Simulation summary

ωB97M-V//r2SCAN+rVV10 predicts that the reaction PbI2* → Pb vacancy + PbI2(g) at a top Pb atom (originally bonded to 7 F) on β-PbF2 (111) surface (1.35 nm² cell) (remark: not checked against measurements; may include a rearrangement of the surface; the vacancy's form may be peculiar to r2SCAN+rVV10) has a ΔE_des of the etch product of 2.79 eV.
HSE06 gives the V_N + 2H defect close to the interface of SiO2 on the polar faces of Al0.25Ga0.75N (1.3 Å into the Al0.25Ga0.75N from interface 1, the metal face, (0001), of Al0.25Ga0.75N against SiO2) (remark: one site in one model; the passivant doesn't stay bonded at the defect) a total spin magnetization in charge state -1 of 0.00 Bohr magnetons.
G0W0@ωB97X-D3(BJ)//ωB97X-D3(BJ) gives gaseous HfHCl2 (name: dichlorohydridohafnium) (remark: not checked against measurements) a binding energy of occupied level 1, counted from the highest, with levels of like energy grouped of 7.9 eV, a binding energy of occupied level 2, counted from the highest, with levels of like energy grouped of 11.3 eV, a binding energy of occupied level 3, counted from the highest, with levels of like energy grouped of 12.4 eV, a binding energy of occupied level 4, counted from the highest, with levels of like energy grouped of 12.6 eV, a binding energy of occupied level 5, counted from the highest, with levels of like energy grouped of 13.1 eV and a binding energy of occupied level 6, counted from the highest, with levels of like energy grouped of 13.9 eV.
HSE06 gives a germanium dangling bond back-bonded to three germanium atoms near the interface of HfO2 with Ge(001) (0.7 Å into the Ge from interface 2, the lower (001) face of Ge against HfO2, total charge 0, reaction: Ge• + HCl → Ge-Cl + H) (remark: one path at one site in one model; an end point may not be fully relaxed; not checked against measurements) a reaction energy at infinite separation of reactants and products of 0.98 eV.
LAK with a full core hole on r2SCAN geometries predicts that an O atom (neighbours Ga at 1.80 Å (which has 4 O), Ga at 1.81 Å (4 O); 1.99 Å from the defect) at an O vacancy (charge 0; the missing O was bonded to 2 In and 1 Ga; nearest metals In at 1.7 Å, In at 1.7 Å, Ga at 2.6 Å, Ga at 3.1 Å and Ga at 3.3 Å) in amorphous oxide of In and Ga in the atomic ratio 2:1 (remark: such values missed their lab check; a learned potential made the glass; it may ionize in a larger cell) has an O K-edge absorption onset shift relative to the same atom without the defect of -0.76 eV and an O K-edge XANES centroid shift (same atom, with defect minus without) of 0.04 eV.
r2SCAN-D4/SMD//B3LYP-D4 gives the aqueous cleavage of the Si-As bond of SiF3-AsH2 (a cluster model of arsenic-doped silicon) by F⁻ (3 further explicit waters, etchant at 1 mol/L, associative path) (remark: this method missed its lab check; no saddle was found, so a constrained structure stands in for it) an activation free energy from the separated reactants to the first transition state (Si–F bond formation) at 25 °C of 29.2 kJ mol⁻¹.
rev-vdW-DF2 predicts that SiH3CH3 adsorbed on the silicon-terminated (112) face of tetragonal MoSi2 already covered with 5.6 iodine atoms per square nanometer (1.24 nm² cell) (remark: this method missed its lab check on clean surfaces; the surface itself rearranges; the search may have missed a lower arrangement of the layer) has a ΔE_ads (negative for stable adsorption) of -0.28 eV and a ΔΔE_ads vs. clean surface (positive = weaker binding) of 0.03 eV.
r²SCAN gives a Ga atom (bonded to 4 O; 3.13 Å from the defect) at an O vacancy (charge 0; the missing O was bonded to 3 Ga; nearest metals Ga at 1.4 Å, Ga at 1.7 Å, Ga at 2.1 Å, Ga at 3.1 Å and Ga at 3.6 Å) in amorphous oxide of In and Ga in the atomic ratio 1:5 (remark: not checked against measurements; a learned potential made the glass; with the core hole its sign may differ) an initial-state Ga 1s core-level binding energy shift relative to the Ga average in the defect-free film of 0.37 eV and a Ga 1s BE shift (initial state only, same atom, defective minus pristine) of 0.02 eV.
PBEsol gives the band of the skeletal bend at Mo bonded to Cl and five O (mixed with the antisymmetric Zr-O stretch of O bonded to Mo and two Zr; one mode per cell) at the reacting site after the step O-H* + MoO2Cl2 → O-MoO2Cl* + HCl on hydroxylated (001) surface of monoclinic ZrO2 with 7.5 bridging OH groups per nm² (1.1 nm² cell) (remark: not checked against measurements; the product may have lower forms; less sure, as it couples to atoms that were held; rough, from few k-points) an in-plane IR intensity per cell (x + y) of 800 km/mol.
r2SCAN+rVV10 predicts that the reaction Mg* + 2 F* + 2 SiI4(g) → Mg vacancy + MgI2(g) + 2 SiFI3(g) at a top Mg atom (originally bonded to 5 F) on (110) MgF2 surface (1.58 nm² cell) (remark: this method missed its lab check on which materials etch) has an overall reaction energy, normalised to the number of atoms removed of 4.50 eV.
RPBE on PBEsol geometries predicts that sulfur replacing niobium at the pure screw (1/2)⟨111⟩ dislocation in cubic niobium metal (space group Im-3m, No. 229) (Burgers vector 1/2⟨111⟩, line along ⟨111⟩, one defect per 8.5 Å of line) (remark: the same calculation in r2SCAN missed its lab check in other metals) has a segregation energy to the dislocation, sign chosen so that positive means attraction of 0.86 eV.
RPBE//rev-vdW-DF2 gives the elementary step SiIOC(CH3)(CHC(CH3)(O))* → acac* + SiI* over the Co/Si-terminated CoSi2(110) slab (acac: acetylacetonate) (remark: not checked against measurements) a reaction energy at infinite separation of the adsorbed species of -0.53 eV.
HSE06 on r2SCAN+rVV10 geometries gives monolayer SnS2 on a polar monolayer of α-In2Se3-type Al2Se3 (1×1 on 1×1 cells, the polar layer strained to fit, the polar layer's dipole away from SnS2, which lies on its sixfold side) (remark: not checked against measurements) a calculated energy gap of 2.0 eV.
HSE06 on r2SCAN geometries gives a Ga atom (bonded to 4 O; 3.23 Å from the defect) at interstitial H (charge +1; as a hydroxyl; nearest metals Zn at 2.5 Å, Ga at 2.5 Å, Ga at 2.6 Å, Zn at 2.6 Å and Ga at 2.7 Å) in amorphous multicomponent oxide with In, Ga and Zn cations in a mole ratio of 1:4:1 (remark: such values missed their lab check; a learned potential made the glass; the sign means little, as η is near 1) a C_Q(⁷¹Ga) of 8.8 MHz.
ωB97M-V//ωB97X-D3(BJ) gives the gas-phase oxidative addition of HBr to PtCl2(CO) to form PtHBrCl2(CO) (remark: this method missed its lab check on transition metals' reaction enthalpies) an enthalpy of reaction at 298 K of -20.3 kJ mol⁻¹, a Gibbs free energy of reaction at 100 °C and 1 bar of 30.8 kJ mol⁻¹, a Gibbs free energy of reaction at 200 °C and 1 bar of 44.6 kJ mol⁻¹, a Gibbs free energy of reaction at 300 °C and 1 bar of 58.2 kJ mol⁻¹ and a Gibbs free energy of reaction at 400 °C and 1 bar of 71.6 kJ mol⁻¹.
r2SCAN ΔSCF predicts that the nearest metal to an H on metal at an O vacancy holding two H (charge +2) in amorphous oxide of In and Zn in the atomic ratio 1:3 (remark: not checked against measurements; a learned potential made the glass; without the cell's charged background, about 0.2 eV higher per unit of positive charge) has a Zn 2p binding energy minus its mean value in the defect-free film (averaged over 5 Zn sites) of 0.53 eV, a minimum Zn 2p core-level binding-energy shift over 5 Zn sites (relative to the Zn mean in the defect-free film) of 0.25 eV and a Zn 2p core-level binding energy shift relative to the Zn average in the defect-free film (maximum over 5 sites where the atom is Zn) of 0.91 eV.
TASK on r2SCAN+rVV10 geometries gives the short-circuited TiN(111)/wz-AlN(0001)/TiN(111) heterostructure with each electrode terminated by its Ti plane (8 cation planes thick, rock-salt TiN strained to fit the film, abrupt single-domain model, with 1/3 N added for each outermost cation at its top interface, polarized toward the top interface) (remark: not checked against measurements) a through-thickness electric field in the film (positive along P, negative against it) of 5.8 MV/cm.
harmonic transition-state theory on rev-vdW-DF2 predicts that breakdown of CHCHCCH already adsorbed on iridium (100) into C2H2* and CHC* (remark: this method missed its lab check on barriers) has a log10(k_1/s⁻¹), forward step, T = 200 °C of 1.0, a log10(k_1/s⁻¹), forward step, T = 300 °C of 3.2, a log10(k_1/s⁻¹), forward step, T = 400 °C of 4.7 and a 300 °C reverse rate constant per site at unit coverages, log10(k/s⁻¹) of -0.2.
r2SCAN+rVV10 predicts that the reaction O-H* + AlEt3 → O-AlEt2* + C2H6 (first ligand exchange) on a-InGaZnO4 surface with an areal OH density of 6.9 × 10¹⁴ cm⁻² (1.16 nm² cell) (remark: one patch of a glass that a learned potential made) has a zero-point vibrational energy (ZPVE) correction to the barrier from the adsorbed state of -0.10 eV, a ZPE correction to the TS energy (relative to separated reactants) of -0.09 eV, a ΔZPE of adsorption prior to reaction of 0.01 eV and a reaction zero-point energy change ΔZPE (infinitely separated reactants to infinitely separated products) of 0.05 eV.
RPBE on rescaled r2SCAN geometries predicts that F diffusing interstitially in hexagonal titanium diboride (space group P6/mmm, No. 191) (remark: not checked against measurements) has an energy barrier to diffusion parallel to the (001) plane uncorrected for zero-point vibrations of 1.11 eV and an activation energy for migration in the (001) plane including r2SCAN zero-point energy of 1.07 eV.
optB86b-vdW predicts that a bilayer of GaSe-type GaInSe2 (Se-Ga-In-Se from the bottom) on ZrSe2 midway between AbC AbbA and AbC BccB stacking (sites lettered from the bottom, anions in capitals, strained to a common lattice) (remark: not checked against measurements; sensitive to the choice of valence shells) has an energy relative to AbC AbbA stacking of 28.05 meV per unit cell and an interlayer spacing d (between the facing atomic planes) of 3.215 Å.
r²SCAN gives B diffusion along the Σ11 (113)[1-10] symmetric tilt grain boundary in bcc W (remark: this method missed its lab check) an energy of substitutional B relative to the lowest-energy B configuration there of 2.05 eV and a relative stability of the B interstitial (energy above the lowest-energy B state there) of 0.00 eV.
HSE06 on r2SCAN geometries predicts that an O atom (bonded to 1 In and 3 Zn at 1.99 to 2.30 Å) in amorphous In-Zn oxide (In:Zn = 1:2) (defect-free, quenched sample 6) (remark: such values missed their lab check; a learned potential made the glass) has a ¹⁷O QCC (C_Q) of -2.29 MHz.
HSE06 (partly with r2SCAN force constants) + T-matrix and Boltzmann transport predicts that the point defect B_In in indium(III) nitride (charge +1, 1 unpaired electron, B relaxed off the site, no free-carrier scattering, 1e20 defects/cm³, 300 K, relaxation-time approximation) (remark: the same calculation in r2SCAN missed its lab check on dopants that give free carriers; the defect's scattering is probably a little low; leaves out scattering by the defect's spin or reorientation; from a small supercell, whose images affect the defect strongly) has a phonon frequency at 50% cumulative lattice thermal conductivity of 1.4 THz and a phonon mean-free-path threshold below which 50% of heat conduction occurs of 480 nm.
rev-vdW-DF2 gives the reaction Pt(Cp)* → Pt* + (Cp)* on Pt(111) a platinum-carbon distance in the activated complex (bond being broken) of 2.49 Å, a magnitude of the imaginary vibrational wavenumber at the saddle point, slab kept rigid of 85 cm^-1, a total net Bader charge of the adsorbed species in the TS geometry of 0.06 e and a ZPE correction to E_a,fwd of -0.07 eV.
PBEsol on r2SCAN geometries gives the point defect Li_Hf in hexagonal hafnium diboride (space group P6/mmm, No. 191) (rich limits set by the pure elements or spontaneous vacancies, ignoring other compounds) (remark: not checked against measurements; may not be converged with the cell's size) a Li impurity formation energy in the Hf-rich limit, referenced to bulk Li of 2.89 eV and a Li impurity formation energy in the B-rich limit, referenced to bulk Li of -0.34 eV.
DD-PBE0 on HSE06 geometries gives the (Ti_Hf + H_i) complex in orthorhombic hafnium dioxide (space group Pca21, No. 29) (charge -3, spin 1, about C1 symmetry, nucleus: O with 2 Hf at 1.99 to 2.06 Å and 1 Ti at 2.21 Å, 2.21 Å from the atom with the most spin) (remark: the electron may be partly the host's own) a ¹⁷O isotropic hyperfine coupling constant of 1.47 MHz, a ¹⁷O anisotropic hfi parameter (A∥ − a)/2 of -0.66 MHz, a nuclear quadrupole coupling constant of ¹⁷O of 1.29 MHz and a Voronoi atomic spin population ρ of 0.035 electrons.
r2SCAN+rVV10 predicts that the reaction Si2H6(g) + Cl* → SiH3* + SiH3Cl(g) (exchange with a surface group; the two bonds swap partners) at a surface Ge atom on Cl-covered Ge(001)-2×1 (2.56 nm² cell) has a ZPE contribution to the surface reaction barrier E_a, referenced to the adsorbed reactant of -0.03 eV, a ZPE correction to the transition state energy, referenced to the separated reactants of -0.01 eV, a zero-point vibrational energy (ZPVE) correction to the adsorption energy of the reactant before it reacts of 0.03 eV and a change in the reaction energy on including ZPE, for separated reactants going to separated products of 0.04 eV.
r2SCAN + Landauer transport gives Mg at the Σ3(112)[1-10] symmetric tilt GB in fcc Rh (substituting for Rh, 1.41 solute atoms per nm²) (remark: this method missed its lab check on pure metals' clean boundaries; may not be converged) a solute contribution to the specific grain boundary resistance of 0.038 fΩ m², a specific resistance of 0.405 fΩ m², a mean reflection coefficient for electrons of 48.4 % and a Landauer conductance divided by cross-sectional area of 1.193 ×10¹⁵ S/m².
HSE06 predicts that Cu on Hf's site in HfSiO4 (space group I41/amd) (charge +1, spin 2, about C1 symmetry, nucleus: Cu with 5 O at 1.93 to 2.06 Å, part of the defect and with the most spin) (remark: transition-metal guests' couplings missed their lab check; a lower, rearranged state exists; the orbital term is left out, and may be large) has an axial hyperfine parameter b of copper-63 (A∥ = a_iso + 2b) of 11.1 MHz.
r2SCAN ΔSCF on HSE06 geometries gives an O atom (bonded to 1 Si at 1.61 Å and 1 As at 1.83 Å with an angle of 114°; bonded to the added As; 3.0 Å into the amorphous SiO2 from the interface at the Si face (0001) of 4H-SiC) at a Si dangling bond (backed by three O) with As in place of the Si (charge 0; 4.7 Å into the amorphous SiO2 from the interface at the Si face (0001) of 4H-SiC) in a stack of SiO2/4H-SiC stack with (0001) and (000-1) interfaces (remark: atoms' shifts narrowly missed their lab check; one small model of the interface) an O 1s chemical shift from the average binding energy in the bulk-like region of the amorphous SiO2 in the absence of the defect of -0.77 eV.
HSE06 ΔSCF on r2SCAN geometries gives a metal with a share of the trapped electrons at interstitial H (charge -1; with two electrons trapped on metals) in amorphous multicomponent oxide with In, Ga and Zn cations in a mole ratio of 2:2:1 (remark: not checked against measurements; a learned potential made the glass; some sites may ionize in a larger cell; some sites aren't minima in HSE06; some sites include a lasting rearrangement of the glass; most sites are probably less stable than at charge +1) a 1σ of the In 3d CLS (N = 40 sites with In as that atom) of 0.26 eV.